Computed values

compound; system; theory; remark; total ionisation cross section σ_ion for 10 eV electrons [Å²]; total ionisation cross section σ_ion for 12 eV electrons [Å²]; total ionisation cross section σ_ion for 15 eV electrons [Å²]; total ionisation cross section σ_ion for 20 eV electrons [Å²]; total ionisation cross section σ_ion for 30 eV electrons [Å²]; total ionisation cross section σ_ion for 50 eV electrons [Å²]
gaseous RhClBr2; name: dibromochlororhodium; binary-encounter-Bethe (BEB) theory on Hartree-Fock orbitals with an ωB97M-V threshold; "not checked against measurements; Hartree-Fock's electronic state may differ from DFT's; a ground state's spin is unsure"; 0.0276; 0.507; 2.51; 6.20; 10.9; 14.5
gaseous SnCl2(OH2); name: aquadichlorotin; binary-encounter-Bethe (BEB) theory on Hartree-Fock orbitals with an ωB97M-V threshold; not checked against measurements; 0.0512; 0.479; 2.20; 5.16; 8.99; 11.9
gaseous Ir(OMe)3; name: trimethoxoiridium; binary-encounter-Bethe (BEB) theory on Hartree-Fock orbitals with an ωB97M-V threshold; "not checked against measurements; Hartree-Fock's electronic state may differ from DFT's"; 0.318; 0.815; 2.23; 5.50; 11.2; 16.4
gaseous W(O)H; name: hydridooxotungsten; binary-encounter-Bethe (BEB) theory on Hartree-Fock orbitals with an ωB97M-V threshold; "not checked against measurements; Hartree-Fock's electronic state may differ from DFT's"; 0.169; 0.469; 1.30; 2.91; 4.90; 6.34
gaseous (SiMe2O)3; name: hexamethylcyclotrisiloxane; binary-encounter-Bethe (BEB) theory on Hartree-Fock orbitals with an ωB97M-V threshold; not checked against measurements; 0.0357; 0.355; 1.79; 8.09; 17.7; 26.2
gaseous Rh(OAc); name: (acetato)rhodium; binary-encounter-Bethe (BEB) theory on Hartree-Fock orbitals with an ωB97M-V threshold; "not checked against measurements; Hartree-Fock's electronic state may differ from DFT's"; 0.149; 0.552; 1.84; 4.45; 8.40; 11.9
gaseous Te(iPr); name: isopropyltellurium; binary-encounter-Bethe (BEB) theory on Hartree-Fock orbitals with an ωB97M-V threshold; "not checked against measurements; a structure keeps a stray imaginary mode"; 0.677; 1.76; 3.37; 6.33; 10.3; 13.1
gaseous GaH2(SiMe3); name: dihydrido(trimethylsilyl)gallium; binary-encounter-Bethe (BEB) theory on Hartree-Fock orbitals with an ωB97M-V threshold; not checked against measurements; 0.252; 0.834; 2.40; 6.27; 11.4; 15.4
gaseous PH2(NEt2); name: (diethylamino)phosphine; binary-encounter-Bethe (BEB) theory on Hartree-Fock orbitals with an ωB97M-V threshold; not checked against measurements; 0.340; 1.04; 2.45; 6.10; 11.6; 16.2
gaseous SeBr2; name: selenium dibromide; binary-encounter-Bethe (BEB) theory on Hartree-Fock orbitals with an ωB97M-V threshold; not checked against measurements; 0.215; 0.756; 2.60; 5.75; 9.31; 11.7
gaseous RhS2; name: rhodium disulfide; binary-encounter-Bethe (BEB) theory on Hartree-Fock orbitals with an ωB97M-V threshold; "not checked against measurements; its ionization threshold is unsure; Hartree-Fock's electronic state may differ from DFT's; a ground state's spin is unsure; a species has a lower, rearranged form"; 0.154; 0.954; 2.64; 5.37; 8.79; 11.3
gaseous CCl2I; name: dichloroiodomethyl radical; binary-encounter-Bethe (BEB) theory on Hartree-Fock orbitals with an ωB97M-V threshold; not checked against measurements; 0.235; 0.819; 2.48; 5.48; 9.41; 12.3